interstitial O at the (10 -9 -1 7)/(5 -11 6 7) asymmetric grain boundary (22°) of hcp Ru (site no. 70 of 136 in order of increasing energy from a machine-learning potential, 0.84 solutes per nm²) was studied in RPBE (remark: not checked against measurements), where its energy change on moving the solute from its most stable site in bulk Ru to this site (negative if bound) equals -0.86 eV.